- TaHfC2 (space group R3m): HSE06 hybrid DFT density of states within about 0.2 eV of the Fermi energy 0.348 states/eV per atom, mean Fermi velocity ⟨v$_F$⟩ 5.003 10⁵ m/s
- Bi$_3$SbSe$_2$Te$_4$ (space group R3m), under uniaxial strain of +0.75% in the [1$\bar{1}$00] direction: PET-OMat-S+D3(BJ) (machine-learned potential) E$_{strained}$ − E$_{unstrained}$ 0.187 meV per atom, uniaxial stress σ (positive in tension) 0.272 GPa